First-principles data

[DFT-r2SCAN] B3PAs2 (Imm2, orthorhombic), (100) plane strained biaxially by +1.6%: maximum first-shell bond length around arsenic = 2.107 Å, εzz (z normal to the (100) plane) = -0.366 %
[DFT (LDA)] Sc2Ge2Te5 (P-3m1) (remark: without LO-TO splitting): top zone-centre optical mode = 248 cm⁻¹
[PET-MAD-S 1.6 (machine-learned potential)] Nb6AlSiC4 (P-6m2, hexagonal): elastic modulus C44 = 166.9 GPa, Poisson's ratio from the Hill-averaged bulk and shear moduli = 0.265, aggregate compressional wave velocity VP = 7.148 km s⁻¹, shear sound speed (polycrystalline) = 4.044 km s⁻¹, Debye temperature (elastic) = 565.2 K
[DFT-PBE] Al2O3 (R3m), +1.6% uniaxial strain along [0001]: average strain perpendicular to the loading direction = -0.238 %